Simulation summary

Q: What does DFT (r2SCAN) give for an O atom (bonded to 2 In and 1 Ga; 3.79 Å from the defect) at an O vacancy (charge +2; the missing O was bonded to 2 In and 1 Zn; nearest metals In at 2.0 Å, In at 2.1 Å, Zn at 2.8 Å, Zn at 3.5 Å and Ga at 3.6 Å) in amorphous-phase InGaZnO$_4$ (remark: such values missed their lab check; a learned potential made the glass; includes a lasting rearrangement of the glass)?
A: The nuclear quadrupole coupling constant C_Q of ¹⁷O is 4.44 MHz and the electric field gradient asymmetry parameter is 0.28.